Calculated properties

Formula; Space group; Method; Calculated smallest direct gap [eV]; Median energy of the optical transitions [eV]
Cs₅AuO₂Se; P4/mmm; B1WC; 2.461; 7.928